Calculations on FeGa3 (space group P42/mnm) (on the lattice of OsGa3) with r2SCANh yield a calculated smallest valence-to-conduction band gap at the same k-point of 1.382 eV.

With DFT (PBE), we obtain for AlScO3 (space group C2/m) (at 12 GPa) a calculated smallest valence-to-conduction band gap at the same k-point of 2.881 eV.